| crystal | symmetry | functional | highest zone-centre vibration of the computed cell [cm⁻¹] | energy of mixing from CdTe and HgTe in the P42/mnm structure [meV/atom] |
|---|---|---|---|---|
| cadmium mercury telluride (Cd3HgTe4) | Amm2, no. 38 | DFT (PBEsol) | 157.8 | 3.208 |